Pt4CuZn5 in P4/mmm
functional: DFT-r2SCAN
Pt 5d contribution to N(EF) in states per eV per Pt atom: 0.20
Cu 3d contribution to N(EF) in states per eV per Cu atom: 0.067
Zn 3d contribution to N(EF) in states per eV per Zn atom: 0.009

Pb4Gd3BiO14 in R-3m
functional: DFT-r2SCAN
ΔHf: -1.99 eV atom⁻¹

GdCdTiSbO7 in Imma
functional: DFT-r2SCAN
hole eff. mass (b direction): 1.8 m₀
a-axis hole effective mass: 4.6 m₀
m*h,∥c: 7.3 m₀

ZrRh3In2 in Cmmm
functional: DFT-r2SCAN
spectral reflectance R(λ) at 450 nm: 44 %
spectral reflectance R(λ) at 550 nm: 44 %
spectral reflectance R(λ) at 633 nm: 46 %
spectral reflectance R(λ) at 650 nm: 46 %